Computed values

Crystal & Symmetry & System & Method & Remark & Result \\
\hline
4H-SiC & P6$_{3}$mc & point defect Cl$_{\mathrm{C}}$, lowest-energy configuration for each charge state & r2SCAN & not checked against measurements & lowest eigenvalue of the elastic dipole tensor in charge state +3, with the Fermi level at the VBM (positive for lattice expansion) 5.0 eV; intermediate principal double-force moment of the defect (elastic dipole, positive = expansive), charge +3, Fermi level at the top of the valence band 19.9 eV; maximum eigenvalue of the elastic dipole tensor P$_{ij}$ for q = +3 and E$_{F}$ = E$_{VBM}$ (positive = expansive) 19.9 eV \\
monoclinic HfO$_{2}$ & - & V$_{\mathrm{O}}$-H$_{\mathrm{i}}$, lowest-energy configuration for each charge state & r2SCAN & the supercell may bias an open shell's anisotropy; not checked against measurements & lowest eigenvalue of the elastic dipole tensor in charge state -2, with the Fermi level at the VBM (positive for lattice expansion) -3.8 eV; intermediate principal double-force moment of the defect (elastic dipole, positive = expansive), charge -2, Fermi level at the top of the valence band 1.2 eV; maximum eigenvalue of the elastic dipole tensor P$_{ij}$ for q = -2 and E$_{F}$ = E$_{VBM}$ (positive = expansive) 12.5 eV \\